At the r²SCAN level, BaCaMg₂Ge₂ (P3̄m1, trigonal) shows a mean Bader basin volume (Ba) of 30.9 Å³, a mean Bader basin volume (Ca) of 14.7 Å³, a mean Bader basin volume (Mg) of 8.8 Å³ and a mean Bader basin volume (Ge) of 47.8 Å³. At the r2SCAN+U+rVV10 level, K3AgCo2Cl8 (P-3m1) shows a distance to the next valence band of its spin of 0.16 eV. According to r2SCAN+rVV10 shifted to the HSE06 gap, C₁₆H₁₄BN₆Tl (P2₁, monoclinic) has an onset of direct absorption at 1 per μm of 4.03 eV, a calculated onset above band gap of 0.03 eV, an onset of direct absorption at 10 per μm of 4.08 eV, a direct absorption at 589 nm of 0.00 per μm and an efficiency of an ideal solar cell 0.5 μm thick by direct absorption of 0.0 %. According to r2SCAN shifted to the HSE06 gap, Na2PaUS6 (P21/c) has a refractive index at 589 nm (at 5° from a) of 2.91, a refractive index at 589 nm (nearly perpendicular to the ab plane) of 2.98 and a refractive index at 589 nm (along b) of 2.99. According to r²SCAN, W₅Mo (C2/m, monoclinic) has a mean Bader basin volume (W) of 16.1 Å³ and a mean Bader basin volume (Mo) of 14.8 Å³. At the r2SCAN+rVV10 level, BiSF (Pnma, orthorhombic) shows an elastic constant (C44) of 33.7 GPa, an elastic constant (C55) of 42.5 GPa and an elastic constant (C66) of 55.5 GPa. At the r²SCAN level, RbGd₃F₁₀ (P6₃mc, hexagonal) shows a mean Bader charge (Rb) of 0.92 e, a mean Bader charge (Gd) of 2.36 e and a mean Bader charge (F) of -0.80 e. At the r2SCAN+U level, LaMn₄Am₃O₁₂ (Pm, monoclinic) shows an electrons per atom (filled shells, La 5d) of 1.2, a band centre from the Fermi level (filled shells, La 5d) of -4.48 eV, an electrons per atom (filled shells, La 4f) of 0.2, a band centre from the Fermi level (filled shells, La 4f) of -3.42 eV, an electrons per atom (filled shells, Mn 3d) of 4.9 and a band centre from the Fermi level (filled shells, Mn 3d) of -4.44 eV. According to r2SCAN+rVV10, La4GeSb2Se (P2/m) has a states at Fermi level with spin-orbit coupling of 0.13 per eV per atom. According to r2SCAN + SOC, Fe₂NiAu (P4mm, tetragonal) has an orbital moments (spins along c, Ni) of 0.065 μB, an orbital moments (spins along c, Au) of 0.025 μB, an orbital moments (spins along a, Ni) of 0.051 μB and an orbital moments (spins along a, Au) of 0.032 μB. According to r2SCAN+rVV10, Rb₃Sb₂Br₉ (P3̄m1, trigonal) has a mean Bader charge (Rb) of 0.89 e, a mean Bader charge (Sb) of 1.40 e and a mean Bader charge (Br) of -0.61 e. According to r²SCAN, Cr5S4 (I4/m) has a nearest neighbours (Cr–S) of 2.41 Å.